MnAgRbCl4 (P21/m); r2SCAN+U+rVV10; Cl 3p electron count per atom (filled states) 5.7; occupied Cl 3p band centre relative to the VBM -2.42 eV
KOsOCl4 (C2/m); r2SCAN+rVV10; shortest Os–O bond length 1.87 Å; shortest Os–Cl bond length 2.33 Å; shortest K–Cl bond length 3.11 Å
InRhHf (P-62m); r2SCAN meta-GGA; plasma frequency ωp 2.02 eV; RMS Fermi velocity 2.58 ×10⁵ m/s; electrical resistivity times electron MFP 33.5 ×10⁻¹⁶ Ω m²; smallest principal plasma frequency 1.79 eV; largest principal plasma frequency 2.43 eV; product of resistivity and electron mean free path along the most favourable axis 22.3 ×10⁻¹⁶ Ω m²
hexagonal FeMnGe; r2SCAN meta-GGA; Bader volume averaged over Mn sites 11.2 Å^3; Bader volume averaged over Fe sites 12.0 Å^3; Bader volume averaged over Ge sites 16.3 Å^3
CaTl4Br6 (R-3c); r2SCAN+rVV10; Vzz at the Ca nucleus -0.018 ×10²¹ V/m²; asymmetry parameter of the electric field gradient at Ca 0.00; Ca NQCC (absolute value) 0.018 MHz; maximum calcium nuclear quadrupole resonance (NQR) frequency 0.004 MHz; Vzz at the Br nucleus 2.65 ×10²¹ V/m²; asymmetry parameter of the electric field gradient at Br 0.89
CeLaNa2F8 (I-4m2); HSE06 hybrid DFT; calculated minimum direct band gap 4.70 eV
SOF2 (P21/c); r2SCAN+SOC; spin-splitting energy ΔE (VB) 0.00 meV; valence-band spin-splitting strength αv 0.00 eV Å; conduction-band spin splitting Δc 0.00 meV; conduction-band spin-splitting constant α 0.00 eV Å
RuMnNb6 (I4/mmm); r2SCAN meta-GGA; elastic tensor component C11 234 GPa; elastic tensor component C12 157 GPa; elastic tensor component C13 126 GPa; elastic tensor component C33 288 GPa; elastic tensor component C44 47.9 GPa; elastic tensor component C66 60.5 GPa
AlMgSr2 (Fm-3m); r2SCAN meta-GGA; calculated VBM–CBM gap 0.00 eV
Cu4Dy4K2S9 (C2/m); r2SCAN shifted to the HSE06 gap (remark: 4f levels left out); calculated absorption onset relative to the band gap 1.11 eV; direct absorption onset at α = 10 μm⁻¹ 3.37 eV; direct-transition absorption coefficient α(589 nm) 0.20 per μm; theoretical maximum power conversion efficiency of a 0.5 μm thick solar cell from direct absorption 8.7 %
Pt2EuLa (Amm2); r2SCAN meta-GGA; density of states at the Fermi level 0.72 per eV per atom
Bi2AlTi4 (I4/mcm); r2SCAN meta-GGA; saturation magnetic polarisation Js 0.31 T; spin polarisation P(EF) -18 %
Ag3IrY4 (R-3m); r2SCAN meta-GGA; mean Bader effective charge QB of Y 1.62 e; mean Bader effective charge QB of Ir -2.48 e; mean Bader effective charge QB of Ag -1.33 e
CaGeSi (C2/m); r2SCAN meta-GGA; CIELAB lightness L* 73; color coordinate a* -1; CIELAB yellow-blue coordinate b* -5; chroma (C*ab) 5
Sn2SrCs2Se4 (C2/m); r2SCAN+rVV10; me* along b 0.16 mₑ; me* (3° from c*) 0.61 mₑ; effective mass of electrons at an angle of 3° to the crystallographic a axis 2.9 mₑ
Hf2Fe2Al (Cmmm); r2SCAN meta-GGA; Hf 5d electron count per atom (filled states) 3.2; Hf 5d-band center vs. EF (occupied states) -2.46 eV; Fe 3d electron count per atom (filled states) 6.8; Fe 3d-band center vs. EF (occupied states) -2.53 eV; Al 3p electron count per atom (filled states) 2.4; Al 3p-band center vs. EF (occupied states) -2.83 eV
Ra3PbS4O16 (Pm); r2SCAN meta-GGA; Vzz at the Pb nucleus -7.91 ×10²¹ V/m²; asymmetry parameter of the electric field gradient at Pb 0.46
Na3BO3 (P21/c); r2SCAN meta-GGA; elastic tensor component C46 0.8 GPa
HfO2 (P42/nmc); r2SCAN meta-GGA; calculated hydrostatic deformation potential of the lowest direct gap (dE/d ln V) -0.29 eV; bulk modulus under hydrostatic loading 194 GPa; vs measured: HfO2 (PbCl2 type, Pnma): bulk modulus 340 GPa
NpYTl2O8 (Cmmm); r2SCAN meta-GGA; Np 6d electron count per atom (filled states) 1.7; occupied Np 6d band centre relative to the VBM -3.75 eV; Np 5f electron count per atom (filled states) 3.5; occupied Np 5f band centre relative to the VBM -2.51 eV; O 2p electron count per atom (filled states) 4.7; occupied O 2p band centre relative to the VBM -2.36 eV
FeMoWB2 (Imm2); r2SCAN meta-GGA; mean Bader effective charge QB of W 0.82 e; mean Bader effective charge QB of Mo 0.79 e; mean Bader effective charge QB of Fe 0.06 e; mean Bader effective charge QB of B -0.83 e
TcLi2Br6 (R-3); r2SCAN+rVV10 shifted to the HSE06 gap; direct absorption onset at α = 1 μm⁻¹ 2.80 eV; calculated absorption onset relative to the band gap 0.07 eV; direct absorption onset at α = 10 μm⁻¹ 2.96 eV; direct-transition absorption coefficient α(589 nm) 0.00 per μm; theoretical maximum power conversion efficiency of a 0.5 μm thick solar cell from direct absorption 7.0 %
YMg2CBi (P4/mmm); r2SCAN meta-GGA; bare Drude plasma energy 2.09 eV; minimum unscreened plasma energy over polarizations 1.60 eV; lowest plasmon energy ħω_pl 14.86 eV; solar-weighted absorptance of an optically thick sample 55 %; luminous transmittance of a 10 nm thick film 21 %; width of the hyperbolic frequency range 0.00 eV
C12H8CoN4 (C2/c); HSE06 hybrid DFT; calculated minimum direct band gap 3.74 eV
Mo5Ge3C (P63/mcm); r2SCAN meta-GGA; Vzz at the Ge nucleus 11.2 ×10²¹ V/m²; asymmetry parameter of the electric field gradient at Ge 0.74; Ge NQCC (absolute value) 53.1 MHz; maximum germanium nuclear quadrupole resonance (NQR) frequency 8.44 MHz; Vzz at the C nucleus -0.12 ×10²¹ V/m²; asymmetry parameter of the electric field gradient at C 0.00
Tl2Rb2Se2S (C2/m); r2SCAN+rVV10; VB1–VB2 splitting 1.08 eV
Mo5Nb (Cmmm); r2SCAN meta-GGA; Vzz at the Nb nucleus -0.58 ×10²¹ V/m²; asymmetry parameter of the electric field gradient at Nb 0.30; Nb NQCC (absolute value) 4.49 MHz; maximum niobium nuclear quadrupole resonance (NQR) frequency 0.743 MHz
Mg4Pt2GaAl (P-6m2); r2SCAN meta-GGA; N_5d(EF) of Pt in states/(eV·Pt atom) 0.13; N_4s(EF) of Ga in states/(eV·Ga atom) 0.049; N_4p(EF) of Ga in states/(eV·Ga atom) 0.53; N_3p(EF) of Al in states/(eV·Al atom) 0.55
MgZrPtZn (F-43m); r2SCAN meta-GGA; Fermi-level DOS including spin-orbit effects 0.45 per eV per atom; E_coh with spin-orbit coupling 4.19 eV per atom
Zn4PtLa2Ge3 (P-4m2); r2SCAN meta-GGA; Bader volume averaged over La sites 22.2 Å^3; Bader volume averaged over Pt sites 24.0 Å^3; Bader volume averaged over Zn sites 14.9 Å^3; Bader volume averaged over Ge sites 22.0 Å^3
Cr4GaAuS8 (F-43m); r2SCAN+SOC; magnetocrystalline anisotropy K -0.051 MJ/m³; magneto-crystalline anisotropy energy E_MCA -0.020 meV per magnetic atom
Ti2Bi3Sb (Fmm2); r2SCAN meta-GGA; plasma frequency ωp 2.17 eV; RMS Fermi velocity 3.92 ×10⁵ m/s; electrical resistivity times electron MFP 43.7 ×10⁻¹⁶ Ω m²; smallest principal plasma frequency 2.02 eV; largest principal plasma frequency 2.39 eV; product of resistivity and electron mean free path along the most favourable axis 37.2 ×10⁻¹⁶ Ω m²